Calculated properties

When the aqueous species Co(C$_4$H$_4$O$_6$)(H$_2$O)$_4$⁺ (octahedral, singlet, ligand bound by 1 alcohol O and 1 carboxyl O, protonated at alcohol O and carboxyl O; ligand, in any protonation state: L-tartrate) is calculated with ωB97M-V/SMD//B3LYP-D4 with no outer waters, the HOMO energy is -10.006 eV, the LUMO energy (may be a diffuse state) is -0.347 eV, the continuum solvation energy is -413.6 kJ/mol and the dipole moment (about the center of mass) is 16.89 D.
We ran ωB97M-V/SMD//B3LYP-D4 with no outer waters on the aqueous species Ni(C$_2$H$_4$N$_4$)(OH)(H$_2$O)$_4$⁺ (octahedral, triplet, ligand bound by 1 ring N, protonated at ring N; ligand, in any protonation state: 3-amino-1,2,4-triazole) and found that its HOMO energy is -8.765 eV, its LUMO energy (may be a diffuse state) is 0.527 eV, its continuum solvation energy is -336.8 kJ/mol and its dipole moment (about the center of mass) is 6.29 D.
We ran ωB97M-V/SMD//B3LYP-D4 with no outer waters on aqueous [GaF3(OH)(H2O)2]⁻ (octahedral, singlet) and found that its HOMO energy is -10.391 eV, its LUMO energy (may be a diffuse state) is 0.571 eV, its continuum solvation energy is -387.2 kJ/mol and its dipole moment (about the center of mass) is 13.05 D.
We ran ωB97M-V/SMD//B3LYP-D4 with no outer waters on [Ni(C$_2$H$_3$N$_3$)$_2$(H$_2$O)$_4$]²⁺(aq) (octahedral, triplet, ligand bound by 2 ring N, protonated at ring N ×2; ligand, in any protonation state: 1,2,4-triazole) and found that its HOMO energy is -10.458 eV, its LUMO energy (may be a diffuse state) is 0.502 eV, its continuum solvation energy is -778.4 kJ/mol and its dipole moment (about the center of mass) is 5.61 D.
When [Zn(C$_3$H$_2$O$_4$)$_2$(H$_2$O)]²⁻(aq) (trigonal bipyramidal, singlet, ligand bound by 4 carboxyl O; ligand, in any protonation state: malonate) is calculated with ωB97M-V/SMD//B3LYP-D4 with no outer waters, the HOMO energy is -9.618 eV, the LUMO energy (may be a diffuse state) is 0.723 eV, the continuum solvation energy is -768.8 kJ/mol and the dipole moment (about the center of mass) is 6.63 D.
When the aqueous species In(C$_4$H$_3$O$_4$)(OH)(H$_2$O)$_4$⁺ (octahedral, singlet, ligand bound by 1 carboxyl O, protonated at carboxyl O; ligand, in any protonation state: maleate) is calculated with ωB97M-V/SMD//B3LYP-D4 with no outer waters, the HOMO energy is -10.456 eV, the LUMO energy (may be a diffuse state) is -0.086 eV, the continuum solvation energy is -351.5 kJ/mol and the dipole moment (about the center of mass) is 9.79 D.
We ran ωB97M-V/SMD//B3LYP-D4 with no outer waters on aqueous [Cr(OH)(H2O)4]⁺ (square pyramidal, quintet) and found that its HOMO energy is -8.147 eV, its LUMO energy (may be a diffuse state) is 0.322 eV, its continuum solvation energy is -365.4 kJ/mol and its dipole moment (about the center of mass) is 9.44 D.
When the aqueous species Al(HSO$_3$)(OH)(H$_2$O)$_4$⁺ (octahedral, singlet, ligand bound by 1 O, protonated at O; ligand, in any protonation state: sulfite) is calculated with ωB97M-V/SMD//B3LYP-D4 with no outer waters, the HOMO energy is -9.941 eV, the LUMO energy (may be a diffuse state) is 0.415 eV, the continuum solvation energy is -423.6 kJ/mol and the dipole moment (about the center of mass) is 19.72 D.
We ran ωB97M-V/SMD//B3LYP-D4 with no outer waters on [Ru(NH$_3$)$_4$(OH)(H$_2$O)]²⁺(aq) (spin-1/2 octahedral complex) and found that its HOMO energy is -9.142 eV, its LUMO energy (may be a diffuse state) is -0.535 eV, its continuum solvation energy is -881.4 kJ/mol and its dipole moment (about the center of mass) is 8.86 D.
We ran ωB97M-V/SMD//B3LYP-D4 with no outer waters on the aqueous species VOF$_2$(HF)$_2$(H$_2$O)⁺ (distorted octahedral coordination, spin singlet) and found that its HOMO energy is -13.799 eV, its LUMO energy (may be a diffuse state) is -2.323 eV, its continuum solvation energy is -354.0 kJ/mol and its dipole moment (about the center of mass) is 11.91 D.
When [Pd(H$_2$O)$_4$]²⁺(aq) (square-planar geometry, singlet state) is calculated with ωB97M-V/SMD//B3LYP-D4 with no outer waters, the HOMO energy is -11.048 eV, the LUMO energy (may be a diffuse state) is -1.159 eV, the continuum solvation energy is -980.7 kJ/mol and the dipole moment (about the center of mass) is 3.67 D.
When aqueous [Ru(C2H3O2)(OH)(H2O)4]⁺ (octahedral, doublet, ligand bound by 1 carboxyl O; ligand, in any protonation state: acetate) is calculated with ωB97M-V/SMD//B3LYP-D4 with no outer waters (remark: a structure keeps a stray imaginary mode), the HOMO energy is -9.302 eV, the LUMO energy (may be a diffuse state) is -0.530 eV, the continuum solvation energy is -360.6 kJ/mol and the dipole moment (about the center of mass) is 13.25 D.
When aqueous [Ga(HO2)(OH)(H2O)4]⁺ (octahedral, singlet, ligand bound by 1 O, protonated at O; ligand, in any protonation state: peroxide) is calculated with ωB97M-V/SMD//B3LYP-D4 with no outer waters, the HOMO energy is -10.048 eV, the LUMO energy (may be a diffuse state) is 0.383 eV, the continuum solvation energy is -360.2 kJ/mol and the dipole moment (about the center of mass) is 1.72 D.
We ran ωB97M-V/SMD//B3LYP-D4 with no outer waters on the aqueous species Fe(C$_5$H$_7$O$_2$)(OH)(H$_2$O)$_3$⁺ (octahedral, sextet, ligand bound by 2 carbonyl O; ligand, in any protonation state: acetylacetonate) and found that its HOMO energy is -9.149 eV, its LUMO energy (may be a diffuse state) is -1.157 eV, its continuum solvation energy is -286.8 kJ/mol and its dipole moment (about the center of mass) is 7.61 D.
When the aqueous species Cu(HO$_2$)(H$_2$O)$_4$⁺ (square pyramidal, doublet, ligand bound by 1 O, protonated at O; ligand, in any protonation state: peroxide) is calculated with ωB97M-V/SMD//B3LYP-D4 with no outer waters, the HOMO energy is -9.658 eV, the LUMO energy (may be a diffuse state) is -0.655 eV, the continuum solvation energy is -367.0 kJ/mol and the dipole moment (about the center of mass) is 11.50 D.
When aqueous [Al(C6H4NO2)(H2O)4]²⁺ (octahedral, singlet, ligand bound by 1 carboxyl O and 1 ring N; ligand, in any protonation state: picolinate) is calculated with ωB97M-V/SMD//B3LYP-D4 with no outer waters, the HOMO energy is -10.334 eV, the LUMO energy (may be a diffuse state) is -0.185 eV, the continuum solvation energy is -987.5 kJ/mol and the dipole moment (about the center of mass) is 24.51 D.